First-principles data

We ran DFT-r2SCAN on HfZrCuZn in P4mm and found that its energy of formation is -0.2 eV/atom.